Q: What does r2SCAN+U+rVV10 give for triclinic ordered Cs0.5K0.5CoCl4 (P-1)?
A: The largest spin moment within a sphere is 2.85 μB.

Q: What does r²SCAN give for orthorhombic Au5 V1 (Cmmm)?
A: The largest spin moment within a sphere is 2.54 μB.

Q: What does r²SCAN give for tetragonal Al2 Sc2 Y1 (P4/mbm)?
A: The largest spin moment within a sphere is 0.32 μB, the mean spin splitting in the top 1 eV of filled states is 0.020 eV, the mean spin splitting in the bottom 1 eV of empty states is 0.023 eV, the largest spin polarisation of a current is 0.0 % and the best other order less best altermagnet is 1.1 meV per magnetic atom.

Task: estimate the r2SCAN+U+rVV10 result for MnPdBr6 (C2/m).
Answer: largest spin moment within a sphere 4.44 μB

Task: estimate the r2SCAN+rVV10 result for Sr2YNpS6 (P21/c).
Answer: largest spin moment within a sphere 2.32 μB and best other order less best altermagnet -5.9 meV per magnetic atom

Task: estimate the r²SCAN result for monoclinic As1 La1 Mn2 N2 (P2_1/m).
Answer: largest spin moment within a sphere 1.35 μB

Q: What does r²SCAN give for monoclinic Al11 Ca1 Cr1 (C2/m)?
A: The largest spin moment within a sphere is 2.31 μB.

Q: What does r2SCAN+U give for GaCrF4 (C2/c)?
A: The largest spin moment within a sphere is 2.40 μB, the mean spin splitting in the top 1 eV of filled states is 0.078 eV, the mean spin splitting in the bottom 1 eV of empty states is 0.039 eV and the best other order less best altermagnet is -0.1 meV per magnetic atom.

Q: What does r²SCAN give for tetragonal Au4 In1 Mn1 (P4/mmm)?
A: The largest spin moment within a sphere is 4.27 μB.

Task: estimate the r²SCAN result for Nb2Mn3Ga (C2).
Answer: largest spin moment within a sphere 3.11 μB

Task: estimate the r²SCAN result for Ti8NbMo2 (C2/m).
Answer: largest spin moment within a sphere 0.50 μB

Task: estimate the r²SCAN result for monoclinic Al1 Fe4 Y4 (C2/m).
Answer: largest spin moment within a sphere 2.58 μB

As measured, KFeBr3 (Pnma) has an ordered moment of 3.7 μB (for Fe, neutron diffraction).
Q: What does r2SCAN+U+rVV10 give for KFeBr3 (Pnma)?
A: The largest spin moment within a sphere is 3.61 μB, the mean spin splitting in the top 1 eV of filled states is 0.006 eV, the mean spin splitting in the bottom 1 eV of empty states is 0.00 eV and the best other order less best altermagnet is 0.1 meV per magnetic atom.

Q: What does r²SCAN give for Cr3FeRh4 (I4/mmm)?
A: The largest spin moment within a sphere is 3.21 μB.

Q: What does r²SCAN give for tetragonal Fe1 K3 O2 (P4_12_12)?
A: The largest spin moment within a sphere is 2.50 μB, the mean spin splitting in the top 1 eV of filled states is 0.027 eV, the mean spin splitting in the bottom 1 eV of empty states is 0.040 eV and the best other order less best altermagnet is 0.9 meV per magnetic atom.

Task: estimate the r²SCAN result for tetragonal Pt1 Ti1 V2 (P4_2/mmc).
Answer: largest spin moment within a sphere 0.80 μB